Computed values

The F(O) defect in wurtzite BeO in P6₃mc (total magnetization (μB): 1 for q = -2, 0 for q = -3, metastable minimum for q = -2) was studied in HSE (remark: it has rearranged away from the named sites; one charge is never the lowest (negative U); such energies were too low in their lab check), where its vertical photoionization energy for electron emission from charge state -3 equals 3.62 eV and its vertical optical emission energy, defect to valence band, charge -3 before capture equals 5.95 eV.

The Pt(Ti) defect in rutile TiO₂ (M_tot = 0 μ_B at q = 0, M_tot = 1 μ_B at q = -1) was studied in r²SCAN (remark: depends on the cell's size; such energies were too low in their lab check), where its vertical photoionization energy for electron emission from charge state -1 equals 0.70 eV.